* atomic S on the stepped Ir(211) surface, 1.4 S atoms/nm², most stable site: rev-vdW-DF2 lowest of the three vibrational frequencies of S (host atoms fixed) 196 1/cm, S vib. freq. (fixed host, 2nd highest of 3 modes) 254 1/cm, highest of the three vibrational frequencies of S (host atoms fixed) 364 1/cm
* transition state for diffusion of S into the Si-terminated MnP-type RhSi(011) surface, cell axes b < a < c, 1.3 S per nm², between the most stable adsorption site and the most stable site within the top 2.15 Å: rev-vdW-DF2 (remark: rough, as the saddle is mainly a motion of other atoms; the saddle leads to a state with a displaced host atom) lower transverse-mode frequency of sulfur in the rigid-lattice approximation 350 1/cm, vibrational wavenumber of S in the frozen host (upper of two modes normal to the path) 395 1/cm
* atomic S on the Ta(110) surface, 1.6 S atoms/nm², most stable site: rev-vdW-DF2 lowest of the three vibrational frequencies of S (host atoms fixed) 101 1/cm, S vib. freq. (fixed host, 2nd highest of 3 modes) 266 1/cm, highest of the three vibrational frequencies of S (host atoms fixed) 315 1/cm
* interstitial S in the W(110) subsurface, 1.8 S atoms/nm², lowest-energy site 2.15–4.3 Å below the surface: rev-vdW-DF2 (remark: metastable, as a structure with a displaced host atom lies over 1 eV lower) lowest of the three vibrational frequencies of S (host atoms fixed) 301 1/cm, S vib. freq. (fixed host, 2nd highest of 3 modes) 385 1/cm, highest of the three vibrational frequencies of S (host atoms fixed) 680 1/cm
* interstitial S atom in the subsurface layers of the Si/Ti-terminated TiSi(210) slab, axes b < c < a, 1.0 S atoms/nm², most stable site up to 2.15 Å deep: rev-vdW-DF2 (remark: metastable, as a structure with a displaced host atom lies over 1 eV lower) lowest of the three vibrational frequencies of S (host atoms fixed) 290 1/cm, S vib. freq. (fixed host, 2nd highest of 3 modes) 384 1/cm, highest of the three vibrational frequencies of S (host atoms fixed) 439 1/cm
* single S atom inserted into amorphous Ta₄N₅, in one cell, at the highest saddle of the easiest endless path, with nearby atoms N 1.60, Ta 2.45, Ta 2.47, Ta 2.66, Ta 2.92, Ta 3.12 Å away: r2SCAN (remark: a learned potential made the glass; no mode is imaginary here, as the unstable one also moves the host) lowest of the three S vibrational frequencies with host atoms fixed 252 1/cm, intermediate of the three vibrational eigenfrequencies of the S atom in a static host 363 1/cm, highest of the three S vibrational frequencies with host atoms fixed 577 1/cm